DFT results

Q: What does rev-vdW-DF2 give for CH$_{3}$C(O)$_{2}$CC(CH)O* on Ru(10$\bar{1}$5)?
A: The net atoms-in-molecules (AIM) charge of the adsorbate is -1.90 e, the work-function difference between the surface with and without the adsorbate, one adsorbate per 1.35 nm² is -0.05 eV and the highest harmonic vibrational frequency of the adsorbate is 3037 cm^-1.